PBE0-D3(BJ) on r2SCAN+rVV10 geometries predicts that the reaction Si-CH3 + H2O → Si-OH + CH4 of one molecule with one Si-CH3 bond in organosilicate glass (SiCOH) with one methyl group to each Si (modelled as Si22C22O33H66) (at one 1.84 Å bond picked as typical, with the attacked Si bonded to 3 O and 1 C, and the leaving C to 3 H and 1 Si at angles of 111°, 111° and 111° to the bond) (remark: barely checked against measurements; the glass is a bond-switching model; probably about 0.2 eV too low, to judge by coupled cluster on molecules) has a transition-state energy (relative to the free gas and the empty glass) of 1.93 eV and an activation barrier (from the molecule's lowest state beside the bond) of 2.44 eV.
r2SCAN+rVV10//rev-vdW-DF2 gives the decomposition of adsorbed cyclic CH(SiI2)CHCHCHCH to adsorbed cyclopentadienyl and adsorbed SiI2 on the silicon-terminated (011) surface of RhSi in the MnP structure (axes ordered b < a < c) (remark: the same calculation in rev-vdW-DF2 missed its lab check) an activation barrier from the adsorbed reactant of 1.13 eV.